{"formula": "an extra H atom in amorphous TiN", "case": "mean over cells, most stable site half filled in equilibrium with ideal H2 gas", "xc": "PBEsol on rescaled r²SCAN geometries", "remark": "not checked against measurements; a learned potential made the glass", "log₁₀(P_gas/1 bar) at T = 25 °C": -17.3, "log₁₀(P_gas/1 bar) at T = 100 °C": -12.4, "log₁₀(P_gas/1 bar) at T = 400 °C": -3.7}
{"formula": "added oxygen atom in amorphous Ta2N", "case": "mean over cells, most stable site half filled in equilibrium with ideal triplet O2 gas", "xc": "r2SCAN", "remark": "not checked against measurements; the glass itself settled at a site, which makes this unsure; a most stable site has a host atom moved to another place, and a lower one may have been missed; a learned potential made the glass", "log₁₀(P_gas/1 bar) at T = 25 °C": -133.5, "log₁₀(P_gas/1 bar) at T = 100 °C": -104.8, "log₁₀(P_gas/1 bar) at T = 400 °C": -54.0}
{"formula": "added nitrogen atom in amorphous Ta4N5", "case": "for 50% equilibrium filling of the most stable site under ideal N2 gas, averaged over the simulated samples", "xc": "RPBE on rescaled r²SCAN geometries", "remark": "not checked against measurements; the glass itself settled at a site, which makes this unsure; a most stable site has a host atom moved to another place, and a lower one may have been missed; a learned potential made the glass", "log₁₀(P_gas/1 bar) at T = 25 °C": -31.6, "log₁₀(P_gas/1 bar) at T = 100 °C": -23.4, "log₁₀(P_gas/1 bar) at T = 400 °C": -8.9}
{"formula": "added nitrogen atom in amorphous W2N", "case": "for 50% equilibrium filling of the most stable site under ideal N2 gas, averaged over the simulated samples", "xc": "r2SCAN", "remark": "not checked against measurements; the glass itself settled at a site, which makes this unsure; a learned potential made the glass", "log₁₀(P_gas/1 bar) at T = 25 °C": -38.4, "log₁₀(P_gas/1 bar) at T = 100 °C": -28.8, "log₁₀(P_gas/1 bar) at T = 400 °C": -12.0}